First-principles data

formula; space group; functional; electrons per atom (filled shells, Hf 5d); band centre from the Fermi level (filled shells, Hf 5d) [eV]; electrons per atom (filled shells, Cu 3d); band centre from the Fermi level (filled shells, Cu 3d) [eV]; electrons per atom (filled shells, C 2p); band centre from the Fermi level (filled shells, C 2p) [eV]
CCuHf₂; Cmcm; r2SCAN; 3.0; -2.80; 9.7; -3.28; 3.3; -3.50